According to DFT-PBEsol, Cu diffusion along the Al(111)/N-terminated TiN(111) coincidence interface (matched at 13:12 surface cells, rotated by 16.1°, TiN strained by -1.7% and -1.7%) (remark: the same calculation in r2SCAN missed its lab check; an idealized interface; the clean interface may be only metastable) has a segregation energy relative to the most stable site in bulk Al (negative = favourable) of -0.27 eV.

According to DFT-PBEsol, the copper-containing Σ = 5 (001) twist boundary in face-centred cubic Al (1.25 solute atoms per nm²) (remark: the same calculation in r2SCAN missed its lab check) has a most negative segregation energy among the sites, from the most stable site in bulk Al (negative = attractive) of -0.29 eV.